Calculated properties

bond-breaking step IrF6* → IrF5* + F* on fluorine-precovered iridium (111), 9.7 F nm⁻², simulation cell of 1.03 nm² in the surface plane / optB88-vdW//rev-vdW-DF2 (remark: the same calculation in rev-vdW-DF2 missed its lab check on clean surfaces' barriers) / activation energy from the adsorbed reactant: 0.54 eV / apparent activation barrier, referenced to the gas-phase reactant: -1.87 eV / ETS(covered) − ETS(clean), both relative to the gas phase: 0.47 eV
the reaction Ti(N(CH3)2)2(NH)* → Ti(N(CH3)2)(NH)* + N(CH3)2* on N/Ti-terminated TiN(100) / optB88-vdW//rev-vdW-DF2 (remark: the same calculation in rev-vdW-DF2 missed its lab check) / activation energy from the adsorbed reactant: 1.81 eV
dissociation of adsorbed CH2CHCHCH2O into adsorbed CH2CHCCH2O and H on Ru(10-11) / RPBE//rev-vdW-DF2 / activation energy from the adsorbed reactant: 0.20 eV
MoCl2* decomposition to MoCl* + Cl* over Mo/N-terminated β-Mo2N(001) / rev-vdW-DF2 (remark: this method missed its lab check) / activation energy from the adsorbed reactant: 0.63 eV